Calculated properties

| Compound | Space group | Functional | G$_{Hill}$ [GPa] | Hill-averaged Young's modulus [GPa] | Maximum zone-centre vibrational frequency of the computational cell [cm^-1] | ΔH$_{mix}$ relative to La$_{2}$Pd$_{4}$AgGa$_{3}$ (P$\bar{4}$m2) and La$_{2}$Pt$_{4}$AgGa$_{3}$ (P$\bar{4}$m2) [meV/atom] | ν$_{VRH}$ | v$_{L}$ (polycrystal) [km s⁻¹] |
|---|---|---|---|---|---|---|---|---|
| tetragonal Ag$_{2}$Ga$_{6}$La$_{4}$PdPt$_{7}$ | #121 | PET-OMat-S (machine-learned potential) | 21.43 | 60.17 | 238.0 | -6.292 | 0.404 | 3.484 |